{"formula": "CoGeO3", "sg": "C2/c", "case": "neutral Ge-on-Co antisite (site 2 of 2), 40-atom cell", "xc": "HSE06", "mean outward shift of the defect site's first shell of neighbours [Å]": 0.111, "largest shift of a host atom [Å]": 0.241}
{"formula": "CaRuO3", "sg": "Pnma", "case": "(001) surface, 10.6 Å film", "xc": "r2SCAN+rVV10", "remark": "doubtful: the result may have an error that comes from the set-up or the analysis", "largest spin moment on one atom [μB]": 1.263}
{"formula": "HfTaSe2Te2", "sg": "Cm", "case": "isolated sheet, 3 monolayers", "xc": "HSE06+D3(BJ)", "density of states within about 0.2 eV of the Fermi level [states/eV per atom]": 0.376}
{"formula": "V4MnAl", "sg": "P4/mmm", "case": "(110) surface, 8.4 Å film", "xc": "r2SCAN+rVV10", "surface energy [J/m2]": 2.74}